1. zincblende SiC, Sn_C defect, charge state +2, 2 unpaired electrons, free-carrier scattering neglected: HSE06 (partly with r²SCAN force constants) + T-matrix and Boltzmann transport (remark: the same calculation in r2SCAN missed its lab check on dopants that give free carriers; the defect's scattering is probably a little low; leaves out scattering by the defect's spin or reorientation; may not be converged in the phonon mesh; rough, as it's largely extrapolated to long waves; rough, as its electronic state depends on the k-points) lattice thermal conductivity at 300 K (1e21 defects/cm³) 46.1 W/(m K)